Calculated properties

| compound | symmetry | case | method | remark | result |
|---|---|---|---|---|---|
| Cu2Al5 | R-3m | - | PBEsol | - | density of states within about 0.4 eV of the Fermi energy 0.352 states/eV per atom |
| La3Ga3Al | P-1 | gadolinium substituting for lanthanum (Gd(La)) (next to 4 Al and 7 Ga), 1 in 12 | r2SCAN | - | density of states within about 0.4 eV of the Fermi energy 0.621 states/eV per atom; degree of spin polarisation around EF 21.43 %; cell spin magnetic moment 11.62 Bohr magnetons; largest local spin magnetic moment μ_spin 7.395 Bohr magnetons |
| Li10ZnAgCu2 | C2 | - | vdW-DF-C09 | - | density of states within about 0.4 eV of the Fermi energy 0.357 states/eV per atom; enthalpy of mixing ΔH_mix from the Imm2 end members Li5AgCu and Li5ZnCu -4.670 meV/atom |
| Hf5CuSb3 | P63/mcm | bismuth substituting for antimony (Bi(Sb)), 1 in 12 | r2SCAN | - | density of states within about 0.4 eV of the Fermi energy 0.505 states/eV per atom |
| LaYMn4Si4 | P4/mmm | neutral Si-on-Mn antisite, 30-atom cell | LDA | - | density of states within about 0.4 eV of the Fermi energy 0.654 states/eV per atom; degree of spin polarisation around EF -18.40 %; cell spin magnetic moment 22.32 Bohr magnetons; largest local spin magnetic moment μ_spin 2.660 Bohr magnetons |
| SnGe | Cm | phosphorus substituting for germanium (P(Ge)) (site 4 of 4), 1 in 16 | LDA | - | density of states within about 0.4 eV of the Fermi energy 0.194 states/eV per atom |
| AsS | C2/m | neutral sulfur on the arsenic site (S(As)), 36-atom cell | rVV10 | - | density of states within about 0.4 eV of the Fermi energy 0.131 states/eV per atom |
| Al4Zr2C5 | R-3m | - | LDA | - | density of states within about 0.4 eV of the Fermi energy 0.170 states/eV per atom |
| Nb4Ru5Zn | P4/mmm | - | PBEsol | - | density of states within about 0.4 eV of the Fermi energy 0.970 states/eV per atom |
| D024 ZrPt3 | P63/mmc | - | LDA | - | density of states within about 0.4 eV of the Fermi energy 0.210 states/eV per atom |
| YLuInSc3Pd6 | Imm2 | - | HSE06 | - | density of states within about 0.4 eV of the Fermi energy 0.458 states/eV per atom |
| CrIr4Rh2Pd | P-4m2 | - | PBEsol | - | density of states within about 0.4 eV of the Fermi energy 1.014 states/eV per atom; degree of spin polarisation around EF 6.03 %; largest local spin magnetic moment μ_spin 0.767 Bohr magnetons; enthalpy of mixing ΔH_mix from the P4/mmm end members CrRh6Pd and CrIr6Pd -12.44 meV/atom |
| YScCu2Ga2 | P-3m1 | zirconium substituting for scandium (Zr(Sc)), 1 in 6 | r2SCAN | - | density of states within about 0.4 eV of the Fermi energy 0.488 states/eV per atom |
| MgZrPdCu | F-43m | neutral Mg-on-Pd antisite, 32-atom cell | MS1 | - | density of states within about 0.4 eV of the Fermi energy 0.602 states/eV per atom |
| AuGa | Pnma | silicon substituting for gallium (Si(Ga)), 6.25% Si | PBEsol | doubtful: it relaxed to a cell whose proportions differ from the given one's by over 8% | density of states within about 0.4 eV of the Fermi energy 0.272 states/eV per atom |
| Ti2NbMoSe8 | P1 | - | rVV10 | - | density of states within about 0.4 eV of the Fermi energy 0.573 states/eV per atom |
| RuRh4Pt7 | P-3m1 | - | r2SCAN | - | density of states within about 0.4 eV of the Fermi energy 1.464 states/eV per atom |
| Hf2Pd9Sn | P4/mmm | neutral palladium on the hafnium site (Pd(Hf)), 24-atom cell | r2SCAN+SOC | - | density of states within about 0.4 eV of the Fermi energy 0.493 states/eV per atom |
| In3SbSe2 | I4/mmm | neutral Se-on-Sb antisite, 30-atom cell | r2SCAN+SOC | - | density of states within about 0.4 eV of the Fermi energy 0.304 states/eV per atom |
| Sc2Co3Ga | R-3m | - | r2SCAN+rVV10 | doubtful: a missing or small moment may come from starting with too little spin, or none | density of states within about 0.4 eV of the Fermi energy 1.208 states/eV per atom |
| MgWRh6 | P4/mmm | vanadium substituting for tungsten, 1 in 4 | PBEsol | - | density of states within about 0.4 eV of the Fermi energy 0.873 states/eV per atom |
| Zr4O | Pm-3m | sulfur substituting for oxygen (S(O)), 1 in 7 | r2SCAN | - | density of states within about 0.4 eV of the Fermi energy 0.742 states/eV per atom |
| Ba2Pt6BGe | R-3m | oxygen substituting for boron (O(B)), 1 in 4 | r2SCAN | doubtful | density of states within about 0.4 eV of the Fermi energy 0.311 states/eV per atom |
| In2Al2NAs3 | Amm2 | cadmium substituting for indium (Cd(In)) (next to 2 As and 2 N), 12.5% Cd | LDA | - | density of states within about 0.4 eV of the Fermi energy 0.260 states/eV per atom |